{"compound": "substitutional Si on Mo sites at the (103)[010] symmetric tilt grain boundary of C11b-MoSi2", "system": "substituting on the most open Mo site, one antisite atom per 0.99 nm²", "method": "r²SCAN", "remark": "not checked against measurements", "solute segregation energy, referenced to a substitutional site in bulk MoSi2 (negative values favour segregation) [eV]": -1.28}